Calculated properties

Calculations on the thermal ALD sequence of [W((CH$_3$)$_3$CN)2(N(CH$_3$)$_2$)2] and then Si$_3$H$_8$ for WSi$_2$ growth on (112)-oriented tetragonal WSi$_2$ terminated by silicon (doses: 10 Pa for 2 s then 100 Pa for 10 s, with 5 s purges) with a mean-field microkinetic model on rev-vdW-DF2 (worse than guessing on published processes) (remark: this model missed its lab check; growth from the precursor alone may be false; the model has no sink for the precursor's carbon, so any that stays limits growth; saturation is unsure, as dense layers rebuild the surface; no growth of WSi2, with solid Si3N4 favoured; that may be false, as this functional puts deposition too far uphill; not yet steady) yield a net Si growth per cycle (300 °C) of 0.00 atoms/nm² and a net W growth per cycle (300 °C) of 0.00 atoms/nm². Calculations on thermal ALD of TiSi2 on Si-terminated C49-TiSi2(021) (axes a < c < b) from Ti(N(CH3)2)4, then SiH4 (doses: 10 Pa for 2 s then 100 Pa for 10 s, with 5 s purges) with a mean-field microkinetic model on RPBE//rev-vdW-DF2 (worse than guessing on published processes) (remark: this model missed its lab check; the model has no sink for the precursor's carbon, so any that stays limits growth; no growth of TiSi2; that may be false, as this functional puts deposition too far uphill) yield a net Si growth per cycle (100 °C) of 0.00 atoms/nm², a net Ti growth per cycle (100 °C) of 0.00 atoms/nm², a net Si growth per cycle (200 °C) of 0.00 atoms/nm² and a net Ti growth per cycle (200 °C) of 0.00 atoms/nm².